Simulation summary

At the r2SCAN+U level, tetragonal MnCoO4 (space group I4_1md) shows an average volume per atom of 8.9 Å^3/atom.